{"formula": "Rh(CH2CHCH2)(CO)2 on Si-terminated RhSi(011) in the MnP structure, indexed with b < a < c", "xc": "rev-vdW-DF2", "ZPE change on adsorption [eV]": 0.03, "net QTAIM charge on the adsorbate [e]": -1.13, "adsorption-induced work function change at a coverage of one adsorbate per 1.58 nm² [eV]": 0.00, "maximum harmonic vibrational wavenumber of the adsorbate [cm⁻¹]": 3142}
{"formula": "clean (100) surface of TiN", "case": "Cl atom (bonded to Si, and to Ti of the surface; Cl-Si 2.12 Å, Cl-surface Ti 2.77 Å) of intact adsorbed Si(nPr)Cl3, adsorbed at an areal density of 0.86/nm²", "xc": "r²SCAN on r²SCAN+rVV10 geometries", "remark": "at best metastable, as a reacted form is lower; a bond of the surface opens", "Bader charge on Cl in the ground state [e]": -0.76, "atoms-in-molecules (AIM) charge on Cl with the core vacancy present and its charge counted [e]": -0.10, "Bader electron gain ΔN of the adsorbate in response to core ionization (overestimates the transferred charge)": 0.51}
{"formula": "amorphous oxide with a metal composition of In:Ga:Zn = 1:3:6", "case": "O atom (bonded to 1 In, 1 Ga and 1 Zn; 3.71 Å from the defect) at an O vacancy holding one H (charge -1; as H on metal; the missing O was bonded to 2 In, 1 Ga and 1 Zn; nearest metals In at 2.0 Å, Zn at 2.0 Å, Ga at 2.5 Å, In at 2.6 Å and Zn at 3.1 Å)", "xc": "r2SCAN meta-GGA", "remark": "not checked against measurements; a learned potential made the glass; the structure isn't a minimum in HSE06; metals trap two of the electrons, and in HSE06 such forms are almost never as stable as charge +1; includes a lasting rearrangement of the glass; without the cell's charged background, about 0.2 eV higher per unit of positive charge; with the core hole its sign may differ", "initial-state ΔBE(O 1s) vs. the O mean in the defect-free film [eV]": -0.25, "initial-state oxygen 1s core-electron binding energy minus that of the same atom without the defect [eV]": 0.05}
{"formula": "methylated amorphous SiO2 (a model of SiOCH), with 2.8 Si-CH3 and 1.4 OH per nm²", "case": "reaction O-H* + MoO2Cl2 → O-MoO2Cl* + HCl at a full inhibitor layer of (dimethylamino)trimethylsilane (bound by SiMe3(NMe2) + H* → SiC3H9* + C2H7N; 0.7 per nm²), 1.45 nm² cell, gas at 10 Pa", "xc": "transition-state theory on optB88-vdW//r²SCAN+rVV10", "remark": "not checked against measurements; one patch of a glass that a learned potential made; the slab may have a lower form; with estimated vibrations", "common logarithm of the net per-site reaction rate in s⁻¹ at 250 °C, competition from other reactions ignored": -4.5, "common logarithm of the net per-site reaction rate in s⁻¹ at 400 °C, competition from other reactions ignored": -3.5, "common logarithm of the net per-site reaction rate in s⁻¹ at 550 °C, competition from other reactions ignored": -2.9}
{"formula": "Si0.5Ge0.5(100)(2×1) with one H per dimer atom", "case": "etch step H(g) → H (on its neighbour Ge), with the surface's Ge-Ge parted (the first reaction of H• near the Ge-Ge back bond of (*Ge)2(*SiH)GeH), 1.22 nm^2 surface supercell", "xc": "RPBE//r²SCAN+rVV10", "remark": "not checked against measurements; one random arrangement of the alloy", "reaction energy relative to the separated reactants [eV]": -0.96}
{"formula": "substitutional Nb on the Mo site next to S vacancy in freestanding 2H-MoS2 monolayer", "xc": "dielectric-dependent range-separated hybrid r²SCAN", "thermodynamically stable charge state with the Fermi level at mid-gap [e]": -1, "highest thermodynamically stable charge state [e]": 1, "q_min (stable charge states) [e]": -1}
{"formula": "bare NiSi (010) substrate (Pnma axes, b < a, c)", "case": "Cl atom (in Cl2Ga; bonded to Ga) of reacted GaCl3 (split into Cl2Ga (on Ni and Si) and Cl (on Si)), adsorbed at an areal density of 0.89/nm²", "xc": "r²SCAN ΔSCF on r²SCAN+rVV10 geometries", "remark": "its lab check passed, but had no case like this; the thin slab distorts; the surface is metastable, as it has a lower form; other products may be lower", "BE(Cl 2p3/2) relative to the Fermi edge with single-line experimental calibration [eV]": 197.79}
{"formula": "the reaction Ni(EtCp)2(g) + 4 SiH3Cl(g) → NiSi2(s) + 2 cyclo[C(CCH2)CHCHCHCH](g) + 2 SiCl2(g) + 9 H2(g)", "xc": "optB88-vdW//rev-vdW-DF2", "remark": "this method missed its lab check, putting depositions too far uphill", "E_elec(products) − E_elec(reactants) [eV]": 6.65, "Gibbs free energy change at 200 °C for gaseous reactants and products each at 1 bar [eV]": 0.78, "Gibbs free energy change at 300 °C for gaseous reactants and products each at 1 bar [eV]": -0.22, "Gibbs free energy change at 400 °C for gaseous reactants and products each at 1 bar [eV]": -1.24}
{"formula": "TiO2 (amorphous, 4.1 OH/nm²) with the adsorbate from O-H* + Ru(PhEt)(Et-chd) → O-Ru(PhEt)(Et-chd·H)*", "case": "reaction Ru(PhEt)(Et-chd·H)* + H2 → Ru(Et-chd·H)(H2)* + PhEt (with the co-reactant's H-H bond parted), simulation cell cross-section 1.46 nm²", "xc": "optB88-vdW//r²SCAN+rVV10", "remark": "not checked against measurements; one patch of a glass that a learned potential made; the precursor's own reaction is doubtful", "energy of the separated products relative to the separated reactants [eV]": 1.14}
{"formula": "gaseous InMe2(OH2)⁺", "case": "singlet, cation of: aquadimethylindium", "xc": "ωB97X-D3(BJ)", "zero point energy (ZPE) [eV]": 2.637}
{"formula": "reaction of adsorbed Al(CH3)2 with adsorbed TiBr4 to give adsorbed Al(CH3)2Br and adsorbed TiBr3 on Al-terminated γ-TiAl(110)", "xc": "r²SCAN+rVV10//rev-vdW-DF2", "remark": "this method puts whole depositions too far uphill; the energy of spin polarization is rev-vdW-DF2's; the slab's lower magnetic state isn't used", "surface reaction energy ΔE, each adsorbate in its own cell [eV]": -0.07}
{"formula": "reaction Ru(cymene)(tmm)(g) + 14 HCOOH(g) → Ru(s) + 28 CO(g) + 24 H2(g)", "case": "cymene: p-cymene, tmm: trimethylenemethane", "xc": "ωB97M-V with measured sublimation enthalpies", "remark": "this method missed its lab check", "reaction enthalpy ΔH at T = 298 K [eV]": 22.13}